Relaxed structures from a DFT study of gaseous La(NMe2)3; name: tris(dimethylamido)lanthanum

They can include metastable forms and fragments. An ion may have rearranged or come apart. Learned potentials proposed many of the starting structures.

The neutral form of La(NMe2)3 (6 C, 18 H, 1 La and 3 N atoms, singlet), relaxed in ωB97X-D3(BJ):
28
pbc="F F F"
La 0.03 0.019 0.054
C -1.674 2.623 0.046
N -1.823 1.287 0.579
C -3.08 1.131 1.273
H -1.69 3.411 0.829
H -2.461 2.89 -0.692
H -0.703 2.73 -0.483
H -3.181 0.108 1.672
H -3.955 1.312 0.613
H -3.182 1.829 2.131
C 1.018 -3.323 0.553
N 0.134 -2.191 0.702
C -1.037 -2.531 1.48
H 1.905 -3.05 -0.043
H 0.529 -4.179 0.04
H 1.384 -3.708 1.529
H -0.795 -2.867 2.511
H -1.707 -1.651 1.589
H -1.651 -3.333 1.018
C 2.75 -0.066 -1.455
N 1.711 0.918 -1.243
C 2.021 2.164 -1.903
H 3.739 0.25 -1.06
H 2.5 -1.019 -0.941
H 2.9 -0.321 -2.526
H 2.968 2.616 -1.538
H 1.221 2.905 -1.733
H 2.13 2.047 -3.003

The cation of La(NMe2)3 (6 C, 18 H, 1 La and 3 N atoms, charge +1, doublet), relaxed in ωB97X-D3(BJ):
28
pbc="F F F"
La 0.262 0.932 -0.952
C -2.489 1.468 0.958
N -1.854 1.169 -0.312
C -2.799 0.983 -1.395
H -3.087 2.398 0.913
H -3.165 0.655 1.283
H -1.728 1.601 1.745
H -3.416 1.881 -1.588
H -3.492 0.137 -1.22
H -2.266 0.76 -2.348
C -0.974 -2.423 -1.15
N 0.235 -1.664 -0.962
C 1.368 -2.447 -0.54
H -1.794 -1.78 -1.497
H -1.272 -2.888 -0.191
H -0.811 -3.247 -1.868
H 1.168 -2.87 0.463
H 1.535 -3.301 -1.221
H 2.274 -1.829 -0.481
C 3.142 0.916 0.174
N 1.789 1.122 0.652
C 1.718 1.407 2.073
H 3.643 0.055 0.66
H 3.145 0.706 -0.92
H 3.79 1.801 0.321
H 2.129 0.579 2.681
H 0.67 1.557 2.382
H 2.278 2.323 2.34

The anion of La(NMe2)3 (6 C, 18 H, 1 La and 3 N atoms, charge -1, doublet), relaxed in ωB97X-D3(BJ):
28
pbc="F F F"
La 0.416 0.434 0.911
C -1.709 2.648 0.07
N -1.727 1.271 0.491
C -3.053 0.719 0.47
H -2.315 3.318 0.722
H -2.083 2.795 -0.972
H -0.676 3.054 0.091
H -3.036 -0.341 0.78
H -3.521 0.753 -0.543
H -3.757 1.248 1.155
C 0.891 -3.007 0.434
N 0.257 -1.893 1.083
C -0.774 -2.314 1.994
H 1.665 -2.655 -0.27
H 0.176 -3.628 -0.155
H 1.39 -3.702 1.149
H -0.399 -2.959 2.821
H -1.252 -1.438 2.481
H -1.596 -2.882 1.497
C 1.597 1.703 -2.138
N 1.756 0.922 -0.944
C 3.003 0.204 -0.929
H 1.623 1.084 -3.067
H 0.626 2.229 -2.132
H 2.389 2.478 -2.261
H 3.108 -0.515 -1.776
H 3.103 -0.395 0.001
H 3.897 0.868 -0.964
